formula, case, functional, remark, result
TiBr₃I + HI → TiBr₂I₂ + HBr (gas-phase protonolysis), -, ωB97M-V//ωB97X-D3(BJ), this method missed its lab check on activation energies, enthalpy barrier at 298 K with respect to the free reactants on the singlet potential energy surface 72.3 kJ/mol
pristine RuAl(110), "recoil ejection of Ru from the surface, kick along the outward normal to the Ru atom, which has 4 Ru-Ru and 6 Ru-Al bonds to the surface and is outermost, 1.00 nm² cell at 0 K", RPBE on r2SCAN geometries, not checked against measurements, frozen-geometry removal energy E_rem of neutral Ru 6.83 eV